Formula & Symmetry & Theory & Remark & ΔE$_f$ [eV atom⁻¹] & experiment \\
\hline
AlTaO$_4$ (aluminium tantalate) & C2/m & LAK & doubtful: it includes the strain energy of another functional's geometry & -3.29 & - \\
lithium aluminum sulfide LiAl$_5$S$_8$ & F$\bar{4}$3m & PBE & - & -1.13 & - \\
tantalum vanadium nitride Ta$_4$VN$_5$ & P$\bar{6}$m2 & r2SCAN & - & -1.32 & - \\
TaZr2C3 & P-6m2 & PBEsol & - & -0.57 & - \\
ordered Ge$_{0.5}$Sn$_{1.5}$C$_3$ & R3m & rev-vdW-DF2 & - & 0.98 & - \\
intermetallic Cu$_2$ZrPd & P4/mmm & PBEsol & - & -0.14 & - \\
aluminum gallium oxide AlGaO$_3$ & R$\bar{3}$ & MACE-MPA-0 (machine-learned potential) & - & -2.58 & - \\
Co3Ag3Sb2 & P4mm & r2SCAN & doubtful: it includes the strain energy of another functional's geometry & 0.21 & - \\
ordered Sn$_{0.5}$Ge$_{0.5}$O & P4/nmm & LDA & - & -1.31 & - \\
scandium gallium aluminum nitride ScGaAlN$_3$ & I4mm & PBE & - & -0.96 & - \\
GeSb (germanium antimonide) & F$\bar{4}$3m & PBE & - & 0.28 & - \\
tin bismuth niobium oxide Sn$_2$BiNbO$_6$ & Pmm2 & revTPSS & doubtful: it includes the strain energy of another functional's geometry & -1.57 & - \\
lithium tantalum osmium selenide Li$_2$TaOsSe$_6$ & R3 & MACE-MPA-0 (machine-learned potential) & - & -0.46 & - \\
KNbCl6 & F-43m & PET-MAD-S 1.6 (machine-learned potential) & doubtful: it includes the strain energy of another functional's geometry & -1.73 & - \\
YAl3B2N6 & Cm & LDA & - & -1.37 & - \\
SiC & Cm & optB86b-vdW & - & -0.01 & SiC (phase not stated): formation enthalpy = -65.3 kJ/mol (298 K, marked uncertain) \\
InB$_2$N$_3$ & Amm2 & PET-OMAD-S (machine-learned potential) & doubtful: it includes the strain energy of another functional's geometry & -0.36 & - \\
MgSe & P63mc & TPSS & - & -1.34 & MgSe (rocksalt, Fm-3m): formation enthalpy = -272.3 kJ/mol, or -1.411 eV/atom (298 K) \\
ordered Cd$_{0.5}$Hg$_{0.5}$S$_{0.75}$Se$_{0.25}$ & P3m1 & PET-OMat-S (machine-learned potential) & - & -0.38 & - \\
MoTiS$_2$Se$_2$ & P3m1 & rev-vdW-DF2 & - & -0.95 & - \\
cadmium tin zinc oxide CdSnZn$_2$O$_4$ & Imm2 & MACE-MPA-0 (machine-learned potential) & - & -1.17 & - \\
zirconium iron hydride ZrFeH$_2$ & Cmmm & PBEsol & - & -0.33 & - \\
intermetallic SrMgCuBi$_2$ & P3m1 & PBE & - & -0.28 & - \\
MnVS2Se2 & P-6m2 & PBE+D3(BJ) & not the ground state & -0.63 & - \\